First-principles data

r²SCAN gives Cd2Sn3O8 (cadmium tin oxide) (space group C2/m, monoclinic) a computed Eg of 1.88 eV. r²SCAN gives La2ScS3 (lanthanum scandium sulfide) (space group P-3m1, trigonal) a computed Eg of 0.00 eV. r2SCAN+rVV10 predicts that FrTaCl6 (francium tantalum chloride) (space group C2/c, monoclinic) has a computed Eg of 3.17 eV. HSE predicts that TiVAt6 (space group P-31m) has a computed Eg of 1.20 eV. r²SCAN gives La2Co5Zn12 intermetallic (space group R-3m, rhombohedral) a computed Eg of 0.00 eV. HSE predicts that YPd14Sb (space group P4/mmm) has a computed Eg of 0.00 eV. HSE gives Li4Fe2SiO7 (space group P-1, triclinic) a computed Eg of 3.38 eV. HSE predicts that InPuO4 (space group Cmmm) has a computed Eg of 2.33 eV. HSE gives KCa2ReN4 (space group Pmn21) a computed Eg of 3.97 eV. r²SCAN gives LaCrMnC2 (lanthanum chromium manganese carbide) (space group I-4m2, tetragonal) a computed Eg of 0.00 eV. r2SCAN+rVV10 gives Tl2TaBr2Cl4 (space group C2/m, monoclinic) a computed Eg of 0.29 eV. HSE gives Cs3Pr2YSe6 (cesium praseodymium yttrium selenide) (space group C2/m, monoclinic) (remark: 4f levels left out) a computed Eg of 2.59 eV.